Calculated properties

O4SbY [P21/c, #14] by PBEsol -> lowest zone-center optical phonon frequency (negative if imaginary) 62.58 cm^-1, average electronic part of the relative permittivity 4.373, long-wavelength index of refraction (isotropic average) 2.091